Calculated properties

When the (010) surface of In2GaP2Sb (Cm) (6.3 Å film) is calculated with SCAN+rVV10 (remark: doubtful: it includes the strain energy of another functional's geometry), the surface energy per unit area is 0.7 J/m^2.